Formula; Space group; Case; Theory; Work function φ [eV]
Ta₄PtNi (101) surface; P4/mcc; d_slab = 5.9 Å; GGA-PBEsol; 4.40